Calculated properties

amorphous InGaZnO4, O atom (bonded to 4 Zn; 3.64 Å from the defect) at interstitial H (charge -1; as H on metal; nearest metals Zn at 1.8 Å, In at 1.8 Å, In at 2.6 Å, In at 3.2 Å and Ga at 3.3 Å) by LAK on r²SCAN geometries (remark: such values missed their lab check; a learned potential made the glass; usually not the lowest form at this charge; includes a lasting rearrangement of the glass) -> C_Q(¹⁷O) 2.84 MHz